According to rev-vdW-DF2, the SiH₂Cl–H bond-breaking step SiH₃Cl* → SiH₂Cl* + H* on Si-terminated CoSi₂(111) with 1.8 PF₃ nm⁻² preadsorbed (1.12 nm² cell) (remark: the saddle is mainly another motion than the bond's breaking; DFT didn't follow the whole path) has a Si–H distance in the transition state, breaking bond of 1.55 angstrom, an imaginary frequency of the transition state (magnitude, rigid slab) of 90 cm-1, a net atomic Bader charges summed over the adsorbate in the transition state of 0.03 e and a zero-point vibrational energy correction to the forward reaction barrier of -0.06 eV.